DFT results

We ran DFT-PBE on the (010) surface plane of In3GaP2As2 (Cm, no. 8) (thickness t = 4.2 Å) and found that its calculated band gap is 1.69 eV. When TiSiC2 (P3m1, no. 156) is calculated with PW91, the calculated band gap is 1.06 eV. We ran HSE06@PBE on wurtzite SiGe and found that its calculated band gap is 0.94 eV. In experiments on Si0.5Ge0.5 (alloy, amorphous), the optical gap is 1.45 eV (film, hydrogenated a-Si,Ge:H, about 50 at.% Ge, glow discharge, Tauc plot). When the (11-20) surface plane of MgZnO2 (R3m, no. 160) (thickness t = 8.2 Å) is calculated with DFT-PBE, the calculated band gap is 1.89 eV. When Mg0.5Zn0.5O (alloy) is measured, the band gap is 4.5 eV (film). When a sheet of TiSSe (P3m1, no. 156) (2-layer-thick film) is calculated with revPBE, the calculated band gap is 0.00 eV. When the (110) surface plane of zinc-blende aluminum monophosphide (F-43m, no. 216) (thickness t = 7.7 Å) is calculated with hybrid DFT (HSE06), the calculated band gap is 2.10 eV. As measured, bulk AlP (F-43m) has a band gap of 2.45 eV (300 K). We ran HSE06@PBE on GeAsSe (Pnna, no. 52) and found that its calculated band gap is 1.93 eV. When the (100) surface plane of Mg5S4Te (I-4m2, no. 119) (thickness t = 8.3 Å) is calculated with r2SCAN+rVV10, the calculated band gap is 2.38 eV. We ran DFT (LDA) on CoCu (C2/m, no. 12) and found that its calculated band gap is 0.00 eV. We ran DFT (LDA) on the (101) surface plane of LaSbTe (P4/nmm, no. 129) (thickness t = 7.9 Å) and found that its calculated band gap is 0.27 eV. When the (100) surface plane of carborundum (SiC) (Ama2, no. 40) (thickness t = 8.6 Å) is calculated with optB86b-vdW (remark: doubtful: the gap is so narrow that the bands may be crossed or inverted), the calculated band gap is 0.06 eV. In the lab, bulk SiC (4H, P63mc) shows a band gap of 3.2 eV (300 K). We ran HSE06@PBE on a sheet of InGaSe2 (P-3m1, no. 164) (2-layer-thick film) and found that its calculated band gap is 1.76 eV.